Computed values

Formula, Symmetry, Theory, Remark, Lattice constant a [Å], Lattice constant c [Å]
Rh7Co2, P-31m, r2SCAN, not the ground state, 4.608, 6.518